Calculated properties

We ran HSE06 on Sr3WN4 (P-42_1c) and found that its calculated least direct gap is 3.35 eV.